Q: What does GGA-PBEsol give for the (100) surface plane of Ag2 Ge1 Mg1 Se4 (space group I4̄) (5.9 Å thick)?
A: The surface energy σ is 0.36 J/m2.

Q: What does r²SCAN give for P substituting for Si (site 4 of 4) in WSi4C5 (space group R3m) (1 in 16)?
A: The a-axis lattice constant is 3.073 Å, the unit-cell edge length c is 39.61 Å, the mean distance between the dopant and its 4 nearest neighbours is 1.828 Å and the per-atom volume change ΔV/V0 is -0.688 %.

Q: What does r²SCAN give for the (100) surface plane of Ag1 La1 Se3 Sr1 (space group P2₁/m) (15.3 Å thick)?
A: The ionization potential (IP) is 5.30 eV.

Task: estimate the HSEsol result for a (112̄0) thin film of As1 I1 Sr2 (slab thickness of about 9 Å, indexed in the ordered cell, As atoms nearest the surface replaced with P).
Answer: calculated band gap 1.82 eV